DFT results

harmonic transition-state theory on r2SCAN+rVV10//rev-vdW-DF2 gives the reaction CH3OH* → CH2OH* + H* on Mo(110) precovered with 3.6 PF3 per nm² (1.12 nm² cell) (remark: the same calculation in rev-vdW-DF2 missed its lab check on clean surfaces' barriers) a base-10 logarithm of the forward reaction rate constant in s⁻¹ at 200 °C of 5.1, a base-10 logarithm of the forward reaction rate constant in s⁻¹ at 300 °C of 6.4, a base-10 logarithm of the forward reaction rate constant in s⁻¹ at 400 °C of 7.3 and a log10 of the reverse rate coefficient in s⁻¹ per surface site at 300 °C, for unit coverages of the reacting species of 1.5.

HSE06 on r2SCAN geometries predicts that a Zn atom (bonded to 4 O; 2.87 Å from the defect) at interstitial H (charge -1; as H on metal; nearest metals Zn at 1.7 Å, Ga at 1.9 Å, Ga at 2.8 Å, In at 2.8 Å and Zn at 2.9 Å) in amorphous 1:3:6 indium-gallium-zinc oxide (remark: such values missed their lab check; a learned potential made the glass; usually not the lowest form at this charge) has a ⁶⁷Zn quadrupole coupling C_Q (eQV_zz/h) of -17.4 MHz.

r2SCAN-D4//ωB97X-D3(BJ) predicts that the gas-phase dissociative electron attachment e⁻ + SbMe2(OSiMe3) → SbMe(OSiMe3) + CH3⁻ (remark: not checked against measurements) has a thermodynamic energy threshold E_thr at 0 K of 2.44 eV.

r2SCAN meta-GGA predicts that a Zn atom (bonded to 5 O; 3.68 Å from the defect) at an O vacancy holding two H (charge +2; as one H on metal and a hydroxyl; the missing O was bonded to 1 In, 1 Ga and 2 Zn; nearest metals Ga at 1.9 Å, Zn at 2.0 Å, In at 2.6 Å, Ga at 3.3 Å and Zn at 3.5 Å) in amorphous 1:1:4 indium-gallium-zinc oxide (remark: not checked against measurements; a learned potential made the glass; the structure isn't a minimum in HSE06; without the cell's charged background, about 0.2 eV higher per unit of positive charge; with the core hole its sign may differ) has a Zn 1s binding energy shift in the initial-state approximation, relative to the Zn mean in the pristine film of 0.16 eV and an initial-state chemical shift of the Zn 1s XPS binding energy from the same atom's defect-free value of 0.21 eV.

r2SCAN meta-GGA gives a suspended (100)-oriented film, 1.22 nm in thickness, of AlPt [P2_13, #198] (N = 10 layers, Al/Pt-terminated both sides, cleaved 0.92 Å above the next Al/Pt layer, F coverage 4.2 atoms/nm² (ordered, top face only), T = 300 K, current along the poorer-conducting in-plane <100> axis, resolved by projection on atomic spheres) a fraction of the ballistic conductance carried by the adsorbed F atoms of 1.0 %, a fraction of the ballistic conductance carried by layer 1 from the top (Al/Pt) of 10.6 %, a fraction of the ballistic conductance carried by layer 2 from the top (Al/Pt) of 12.5 %, a fraction of the ballistic conductance carried by layer 3 from the top (Al/Pt) of 9.7 %, a fraction of the ballistic conductance carried by layer 4 from the top (Al/Pt) of 9.4 % and a fraction of the ballistic conductance carried by layer 5 from the top (Al/Pt) of 8.3 %.

ωB97M-V/SMD//B3LYP-D4 gives the wet-etch step in which aqueous H2PO4⁻ breaks the Hf-O bond of the HfO2 cluster model Hf(OH)3-OHf(OH)3 (microsolvated by 3 extra waters, 1 mol/L etchant, metal binds the entering ligand first) (remark: this method missed its lab check; the metal has fewer neighbors than in many solids, so may react far more easily than its film; the metal may hold too few waters; ωB97M-V's barriers on metals are below measured ones; forms with a further bridge, which can be much lower, were left out) an activation free energy at 25 °C (largest rise from the reactants or any earlier minimum) of 43.7 kJ/mol and a decadic logarithm of the Eyring–Polanyi rate per bond in s⁻¹ at 25 °C with etchant at 1 mol dm⁻³ of 5.1.

rev-vdW-DF2//r2SCAN+rVV10 predicts that initially bare rutile SnO2(110), after replacing 4.7 O per nm² by S (cell area 1.29 nm²) (remark: sensitive to the slab's thickness) has a modification-induced vacuum level shift, measured against the potential deep inside the slab of -0.49 eV.

ωB97M-V//r2SCAN+rVV10 predicts that the reaction Ge(hfac)2* + Hhfac(g) → Ge(hfac)3* + H* (on O) at a top Ge atom (originally bonded to 5 O) on pristine rutile GeO2(110) (cell area 1.43 nm²) (remark: not checked against measurements; a state may be metastable; crowded by its periodic images; sensitive to the slab's thickness) has a reaction energy of the ligand's uptake of -1.21 eV.

rev-vdW-DF2 gives a 6-atom Sb cluster on hydroxylated monoclinic HfO2(-111), with 2.3 terminal OH and 2.3 bridging OH per nm² (unreacted with the surface) (remark: the same calculation in r2SCAN+rVV10 missed its lab check) a heaped or upright minus flat-lying energy difference of -1.63 eV.

r2SCAN on r2SCAN+rVV10 geometries gives an N atom (in C6H16HfN2; bonded to 2 C and Hf; one of 2 alike) of the adsorbed product of the step O-H* + O-Hf(NEtMe)3* → (O)2Hf(NEtMe)2* + HNEtMe (earlier: Hf(NEtMe)4 binds at O-H and loses NEtMe as HNEtMe) on amorphous Ta2O5 with 4.7 OH per nm² (coverage 0.79 per nm²) (remark: one small patch, and a learned potential made the glass; the surface is metastable, as it has a lower form; the product may have lower forms) a net Bader charge of the nitrogen atom in the ground state of -1.28 e, a Bader charge on N in the core-hole state, including the charge of the hole of -1.19 e and a ΔN_Bader of the adsorbate (core-hole state minus ground state, overestimates charge transfer) of 0.17.

DFT (PBEsol) predicts that diffusion of the pair of substitutional Ru and a vacancy on Ti sites in bulk C54 TiSi2 (remark: not checked against measurements) has a migration energy barrier of 4.21 eV.

optB88-vdW//rev-vdW-DF2 predicts that CF3CHO(a) → CF3CO(a) + H(a) on the Ir(111) surface with a preadsorbed iodine density of 2.9 atoms/nm² (A = 1.03 nm²) (remark: the same calculation in rev-vdW-DF2 missed its lab check on clean surfaces' barriers; only an estimate, as no saddle converged; the clean surface's value is doubtful) has a transition-state destabilization relative to the clean surface, both energies referenced to the gas (positive = less stable) of -0.14 eV.

r2SCAN on r2SCAN+rVV10 geometries predicts that an Al atom (bonded to 3 Cl, and to Co of the surface) of intact adsorbed AlCl3 on clean Co(0001) (1.19 nm⁻² coverage) (remark: at best metastable, as a reacted form is lower) has a net Bader charge of the aluminum atom in the ground state of 2.26 e, a Bader charge on Al in the core-hole state, including the charge of the hole of 1.73 e and a ΔN_Bader of the adsorbate (core-hole state minus ground state, overestimates charge transfer) of 1.26.

rev-vdW-DF2 predicts that 4-layer GaSe with stacking sequence AbbA-BccB-CaaC-AccA (stacking notation starts at the bottom, capitals mark anions) (remark: not checked against measurements) has an avg. ESP at layer 2 atoms minus avg. ESP at layer 1 atoms (bottom-up numbering) of -12.1 mV, an avg. ESP at layer 3 atoms minus avg. ESP at layer 2 atoms (bottom-up numbering) of -24.5 mV and an avg. ESP at layer 4 atoms minus avg. ESP at layer 3 atoms (bottom-up numbering) of -11.2 mV.

r2SCAN meta-GGA gives one additional He atom incorporated in an amorphous Ta4N5 matrix (mean over cells, most stable site half filled in equilibrium with ideal He gas) (remark: not checked against measurements; a cell of the glass isn't fully settled; a learned potential made the glass) a base-10 logarithm of the gas pressure in bar at 25 °C of 18.7, a base-10 logarithm of the gas pressure in bar at 100 °C of 16.2 and a base-10 logarithm of the gas pressure in bar at 400 °C of 11.6.

PBE0-D3(BJ)//ωB97X-D3(BJ) predicts that the vapor-phase ligand metathesis of MoI4 with SiCl4 giving MoClI3 and SiCl3I (remark: not checked against measurements) has a ΔH‡(298 K) relative to separated reactants on the triplet surface of 92.3 kJ/mol.

HISS gives a vacancy of B in BN [F-43m] (net spin 1 μB at charge -2 and 0 μB at charge -3) a mass-weighted lattice relaxation ΔQ between the -2 and -3 charge states of 0.55 amu^½ Å and a largest shift in atomic position between the relaxed -2 and -3 charge states of 0.07 angstrom.

LAK on r2SCAN geometries gives an O atom (neighbours Ga at 1.87 Å (which has 3 O), Zn at 2.08 Å (4 O), In at 2.17 Å (5 O), Ga at 2.29 Å (5 O); 2.87 Å from the defect) at an O vacancy holding two H (charge 0; as two H on metals; the missing O was bonded to 3 Ga; nearest metals Ga at 2.1 Å, Ga at 2.3 Å, Ga at 2.9 Å, Zn at 3.0 Å and Ga at 3.2 Å) in amorphous 1:4:1 indium-gallium-zinc oxide (remark: such values missed their lab check; a learned potential made the glass; includes a lasting rearrangement of the glass) a ¹⁷O NMR quadrupolar coupling parameter C_Q of 2.67 MHz and an asymmetry parameter of the nuclear quadrupole interaction of 0.51.

r2SCAN+rVV10 gives the ligand transfer F* + AlCl(CH3)2 → Cl* + AlF(CH3)2, which hands Cl to the added Zn atom (originally bonded to 5 F) on ZnF2(110) plus one ZnF2 unit (cell area 1.65 nm²) (remark: this method missed its lab check on barriers; a higher saddle may lie on the way) an intrinsic activation energy (relative to the adsorbed reactant) of 0.42 eV, a TS energy relative to separated reactants of -2.03 eV and a reverse barrier from the adsorbed products of 0.40 eV.

DD-PBE0 on HSE06 geometries predicts that the phosphorus-phosphorus pair (PSi–PSi) in HfSiO4 (hafnium(IV) silicate) [I4_1/amd, #141] (charge +1, spin 1/2, about C1 symmetry, nucleus: Si with 4 O at 1.62 to 1.63 Å, 5.51 Å from the atom with the most spin) (remark: this charge is never the stable one) has a ∫(ρ↑ − ρ↓) dV over the atom's Voronoi cell of 0.001 electrons.

r2SCAN+rVV10 gives GaN, layered hexagonal, buckling suppressed by constraint, cation-site dopants Ca (8.33%) and Hf (8.33%) (epitaxially strained to the (0001) plane of the wurtzite phase at -2% biaxial strain, single Ga40Ca4Hf4N48 SQS) a cell volume per cation of 23.51 Å3, a lattice constant ratio (c/a) of 1.662 and a (σxx + σyy)/2 with z along the plane normal, tensile positive of -23.7 GPa.

rev-vdW-DF2 predicts that IrCl(CO)3 on IrSi(011) (axes b < a < c), Si termination, precovered with 7.6 Si per nm² (A = 1.57 nm²) (remark: an adsorbed state may be short-lived; it may split as it lands) has an Ir–Cl bond length in the adsorbate of 2.46 angstrom.

RPBE//rev-vdW-DF2 gives the reaction CH3NC(CH3)N* → CH3CNCH3* + N* on Ni/Si-terminated NiSi(010) (axes b < a < c) an activation energy from the adsorbed reactant of 1.15 eV.

r2SCAN+rVV10 predicts that a shorted capacitor of polar (Pca21) Hf0.5Zr0.5O2 (001) between Cr(110) electrodes (8 cation planes thick, ordered alloy, bcc Cr strained to fit the film, abrupt single-domain model, polarization counted from cubic fluorite, polarized from bottom to top, with one O moved from the film's outermost layer into the electrode at the bottom interface, one per 79 Å², neutral cell) (remark: not checked against measurements; the electrode is strained by up to 5.4%) has a Bader electron transfer from the defect to the bottom electrode atoms of -0.49, an electrons transferred from defect to top-electrode atoms (Bader) of -0.02, a moved-O Bader charge of -1.26 e and a distance of the displaced O past the first metallic plane of the electrode of 0.81 angstrom.